{"compound": "W₃Se₄Br₄", "space_group": "#156", "method": "HSE06", "calculated electronic band gap [eV]": 1.54}
{"compound": "ScCuSe₂", "space_group": "#156", "method": "HSE06", "calculated electronic band gap [eV]": 1.56}
{"compound": "PuNb2O6", "space_group": "Pmc21", "method": "r²SCAN", "calculated electronic band gap [eV]": 0.00}
{"compound": "CsBiF4", "space_group": "P63/mmc", "method": "HSE06", "calculated electronic band gap [eV]": 6.26}
{"compound": "La₂SeS₂", "space_group": "#62", "system": "start: r²SCAN", "method": "GW (G0W0@r2SCAN)", "calculated electronic band gap [eV]": 1.80}
{"compound": "TaTi₂O₆", "space_group": "#12", "method": "r2SCAN+U", "calculated electronic band gap [eV]": 0.79}
{"compound": "VF2", "space_group": "P312", "method": "r2SCAN+rVV10", "calculated electronic band gap [eV]": 2.31}
{"compound": "lithium borofluoride (LiBF₄)", "space_group": "#63", "method": "an optimally tuned hybrid", "calculated electronic band gap [eV]": 15.30}
{"compound": "Cs3RuO4", "space_group": "Imm2", "method": "r2SCAN+rVV10", "calculated electronic band gap [eV]": 0.57}
{"compound": "YTeCl", "space_group": "#59", "method": "an optimally tuned hybrid with spin-orbit coupling", "calculated electronic band gap [eV]": 2.40}
{"compound": "CsLiMn2Sb2", "space_group": "I4mm", "method": "r2SCAN+rVV10", "calculated electronic band gap [eV]": 0.54}
{"compound": "LiScPb", "space_group": "F-43m", "method": "HSE06", "calculated electronic band gap [eV]": 1.06}
{"compound": "Tl₂KBSe₃", "space_group": "#11", "method": "DD-RSH-CAM with spin-orbit coupling", "calculated electronic band gap [eV]": 1.90}
{"compound": "W₂PaYN₆", "space_group": "#44", "method": "r²SCAN", "calculated electronic band gap [eV]": 0.00}
{"compound": "hafnium zirconate (HfZrO₄)", "space_group": "#6", "method": "r²SCAN", "calculated electronic band gap [eV]": 4.15}
{"compound": "Ge₂W₅As₂Te₁₀", "space_group": "#156", "method": "HSE06", "calculated electronic band gap [eV]": 1.12}